DFT-PBEsol run on rutile tungsten(IV) oxide in P4₂/mnm, (001) biaxial strain, ε = +2.4% finished: strain perpendicular to the (001) plane = -1.253 %